Calculated properties

[WC] beta-Ge3N4 in P63/m, O substituting for N (site 1 of 2), 1 in 16 (remark: doubtful: it includes the strain energy of another functional's geometry): substitutional energy = -0.33 eV
[SevenNet-0 (machine-learned potential)] Mn3VIn2B4 in Cm: maximum zone-centre phonon frequency ω_max of the modelled cell = 779.6 cm^-1, excess enthalpy over a mechanical mixture of Cmmm Mn2InB2 and Cmmm V2InB2 = 3.450 meV per atom
[optB88-vdW] CuScAsCl in R3m, two-dimensional (2D) nanosheet, 1 layer (remark: doubtful): work function = 3.93 eV
[PET-OMat-S (machine-learned potential)] TaGaP in P-62m: E_f = -0.22 eV atom⁻¹
[r²SCAN] NaMnAs in P4/nmm, neutral Na-on-As antisite, 24-atom cell: total spin moment per cell = 0.000 μ_B, maximum atom-resolved spin moment = 3.903 μ_B
[MACE-MPA-0 (machine-learned potential)] MgCdTe2 in R3m: E_f = -0.69 eV atom⁻¹
[optB88-vdW] hafnium carbide (HfC) in P63mc, N at the C position (site 2 of 2), 1 in 16 (remark: doubtful): total spin moment per cell = 0.121 μ_B, maximum atom-resolved spin moment = 0.008 μ_B
[GGA-PBE] LaFe4P12 in Im-3, Ni at the Fe position, 25% Ni (remark: doubtful): DOS within ~0.4 eV of EF = 0.224 states/eV per atom